r²SCAN predicts that LiAgHgCl4 (space group Imma) has a nearest-neighbour bond length d(Hg–Cl) of 2.53 angstrom, a nearest-neighbour bond length d(Li–Cl) of 2.57 angstrom and a nearest-neighbour bond length d(Ag–Cl) of 2.71 angstrom.
r²SCAN predicts that Rh7Pt3 (space group C2/m) has a G of 139 GPa, a Young's modulus of 358 GPa, a negative ratio of transverse to axial strain of 0.29, a theoretical density of 15.3 g cm⁻³, a bulk modulus −V(∂P/∂V) of 281 GPa and an elastic anisotropy (universal index) of 0.23.
r²SCAN+rVV10 gives Ba2ZnInN (space group P21/m) a second-order elastic constant C46 of -3.1 GPa.
r²SCAN predicts that AgNb(PO4)2 (space group C2/m) has a P-site V_zz of -4.66 ×10²¹ V/m² and an asymmetry parameter η of the P EFG tensor of 0.33.
r²SCAN+U gives Cu2CoSiO5 (space group C2/m) a copper 3d occupation number per atom of 9.2, a normalized first moment of the occupied Cu 3d projected density of states about the VBM of -2.41 eV, a cobalt 3d occupation number per atom of 7.2, a normalized first moment of the occupied Co 3d projected density of states about the VBM of -3.23 eV, a silicon 3p occupation number per atom of 0.9 and a normalized first moment of the occupied Si 3p projected density of states about the VBM of -5.79 eV.
r²SCAN+U predicts that Bi3Mn2Sb3O14 (space group R-3m) has a density-of-states mass of conduction electrons of 0.38 m_0, an effective density of states in the conduction band at 300 K of 5.9e+18 cm⁻³, an energy separation to the next conduction band of the same spin of 0.67 eV, an opposite-spin CB edge relative to the overall CB minimum of 0.21 eV, a m_h* of 3.0 m_0 and a valence-band density-of-states effective mass of 3.3 m_0.
r²SCAN gives AgAsS2O8 (space group R-3) an energy above the convex hull of 73 meV per atom, a cohesive energy of 3.97 eV per atom and a theoretical density of 4.24 g cm⁻³.
r²SCAN gives Ca2Pd4GaAl3 (space group P-4m2) a CIELAB lightness L* of 87, a CIELAB a* of -2, a yellowness (b*) of 4 and a C* (CIELAB color) of 4.